r2SCAN+rVV10 run on Si(001)(2×1)-H, band of the Si-H stretch of SiH2 bonded to two Si (the higher in wavenumber of 2 such; one mode per cell) at the reacting site before the step H* + H* → H2(g) (with one atom from each of two neighbouring top atoms that aren't dimerised (SiH-H and GeH-H); each site atom also has an outer H), 2.4 nm² cell finished: mean length of the stretching bonds = 1.486 Å, Cartesian force constant between the bond's two atoms (along the bond) = 16.4 eV/Å²
rev-vdW-DF2 run on SiO2 (amorphous, surface OH: 4.1 nm⁻²), band of the O-H stretch of weakly hydrogen-bonded OH bonded to Si (one mode per cell), 1.5 nm² cell (remark: one small patch, and a learned potential made the glass) finished: mean length of the stretching bonds = 0.977 Å
PBEsol run on hydroxylated (-111) surface of monoclinic HfO2 with 2.3 terminal OH/nm² and 2.3 bridging OH/nm², band of the O-H stretch of OH bonded to Hf (one mode per cell) at the reacting site before the step OH* + CF3COOH → O2CCF3* + H2O, 1.3 nm² cell finished: mean length of the stretching bonds = 0.972 Å
rev-vdW-DF2 run on bare β-Si3N4(0001), band of the C-H stretch of CH2 bonded to C and N (the highest in wavenumber of 3 such; 2 modes per cell) at the reacting site after the step Hf(NEtMe)4 → Hf(NEtMe)3* + NEtMe*, 1.5 nm² cell (remark: the product may have lower forms) finished: mean length of the stretching bonds = 1.099 Å